BaFe4B [Pnma] by DFT (PBE) -> magnetization M 1.36 μ_B/atom
CoTi [Pm3̄m] by DFT (PBEsol) (remark: doubtful) -> magnetization M 0.35 μ_B/atom
MgFeGa4O8 [F-43m], at 9 GPa by DFT-LDA -> magnetization M 0.29 μ_B/atom
Cu₃CoN [R3m] by DFT (PBEsol) -> magnetization M 0.11 μ_B/atom
FeCoB [Cm], -1.6% uniaxial strain along [010] by DFT (PBEsol) -> magnetization M 0.93 μ_B/atom
FeIr₃ [Pm3̄m] by optB88-vdW (remark: not the ground state) -> magnetization M 0.76 μ_B/atom
VSiC₂ [P3m1], magnetic ordering: ferromagnetic by r2SCAN meta-GGA -> magnetization M 0.24 μ_B/atom
MnFeIrNi5 [Pmm2] by DFT (PBEsol) -> magnetization M 1.11 μ_B/atom
VCrRh₂B₂ [P6̄2m] by DFT (PBE) -> magnetization M 0.00 μ_B/atom
ScCr₆AlGe₅ [P6̄m2] by DFT (PBE) -> magnetization M 0.00 μ_B/atom
Co₇Cu₃ [P3m1], lattice fixed to that of Co₇Pd₃ by DFT (PBE) -> magnetization M 1.18 μ_B/atom
VTe2, sheet, on the lattice of MoTe2 by DFT (PBEsol) -> magnetization M 0.30 μ_B/atom
HfCo₅NiGe₆ [Cmm2], [100] axis strained uniaxially by +2.25% by DFT (PBEsol) -> magnetization M 0.04 μ_B/atom
Zn₂Fe₃NiO₈ [R3̄m] by r2SCAN meta-GGA -> magnetization M 1.14 μ_B/atom
BaCrSb₂ [I4/mmm], external pressure of 1.5 GPa by DFT (PBEsol) -> magnetization M 0.00 μ_B/atom
fcc nickel by PW91 -> magnetization M 0.63 μ_B/atom [measured: saturation moment per atom = 0.61 μB (fcc, 298 K)]